Simulation summary

amorphous Al2O3 with 7.2 OH per nm², O atom (bonded to H and C, and to Al of the surface) of intact adsorbed iPrOH, coverage 0.90 per nm²; r2SCAN ΔSCF on r2SCAN+rVV10 geometries (remark: one small patch, and a learned potential made the glass; the surface is metastable, as it has a lower form); O 1s core-electron binding energy (CEBE) from the adsorbate-free substrate's vacuum level on a scale anchored to one measured line 539.45 eV; XPS chemical shift of O 1s from the substrate component 3.42 eV; ΔBE_initial(O 1s) vs. substrate peak 2.61 eV; final-state term of ΔE_B(O 1s) relative to the substrate peak 0.81 eV
bare MgO(100), surface O atom (bonded to 4 Mg, and to Zr of the adsorbate; 0.4 Å above the adsorbate-free surface's top heavy atom) beside intact adsorbed Zr(NEtMe)4, coverage 0.71 per nm²; PBEsol ΔSCF on r2SCAN+rVV10 geometries (remark: its lab check passed, but had no case like this); O 1s core-electron binding energy (CEBE) from the adsorbate-free substrate's vacuum level on a scale anchored to one measured line 534.10 eV; XPS chemical shift of O 1s from the substrate component 0.06 eV